Simulation summary

At the r2SCAN+D4 level, HgF [I4/mmm] shows a crystal density of 10.04 g/cm3 and an energy above the convex hull of competing phases of -103 meV per atom. In the lab, it shows a density of 8.73 g/cm³ (288 K). At the r2SCAN+U level, Cr(SeO4)F [P4/n] shows a crystal density of 4.45 g/cm3 and an energy above the convex hull of competing phases of -23 meV per atom. According to r²SCAN, AlThSbO₆ [P312] has a crystal density of 7.00 g/cm3 and an E_coh of 6.15 eV/atom. According to r²SCAN, Lu₂CuRuO₆ [P2₁/c] has a crystal density of 8.90 g/cm3 and an E_coh of 5.99 eV/atom.